DFT results

| formula | symmetry | case | method | result |
|---|---|---|---|---|
| Ti₆NO | #163 | (10-10)-oriented surface, film thickness 8.9 Å | HSE | computed band gap 0.00 eV |
| GeO | #31 | atomically thin sheet, 4L | HISS | electron affinity (EA) 3.29 eV |